Calculated properties

Within DFT (r2SCAN), ScNbB2 in Pmn21 is found to have a formation energy of -0.67 eV per atom.